First-principles data

According to r2SCAN+DMFT on the frontier bands at 600 K, paramagnetic, β-CuB4O7 (bands: r2scan, kelvin: 600) has a paramagnetic DMFT energy gap in a low-energy model of the frontier bands of 5.0 eV and a screened local moment along a single axis in paramagnetic frontier-band DMFT of 1 μB. According to r2SCAN+DMFT on the frontier bands at 600 K, paramagnetic, Ru2O5 in C2/c (bands: r2scan, kelvin: 600) has a paramagnetic DMFT energy gap in a low-energy model of the frontier bands of 0.0 eV. At the r2SCAN+DMFT on the frontier bands at 600 K, paramagnetic level, MgMo2O4 in Fd-3m (bands: r2scan, kelvin: 600) shows a paramagnetic DMFT energy gap in a low-energy model of the frontier bands of 2.5 eV and a screened local moment along a single axis in paramagnetic frontier-band DMFT of 2.9 μB. At the r2SCAN+DMFT on the frontier bands at 300 K, paramagnetic level, Ruddlesden-Popper Sr3Mo2O7 in I4/mmm (bands: r2scan, kelvin: 300) shows a paramagnetic DMFT energy gap in a low-energy model of the frontier bands of 0.0 eV and a screened local moment along a single axis in paramagnetic frontier-band DMFT of 0.7 μB. According to r2SCAN+DMFT on the frontier bands at 600 K, paramagnetic, Ba3Ru2O9 in R-3c (bands: r2scan, kelvin: 600) has a paramagnetic DMFT energy gap in a low-energy model of the frontier bands of 1.9 eV and a screened local moment along a single axis in paramagnetic frontier-band DMFT of 2 μB.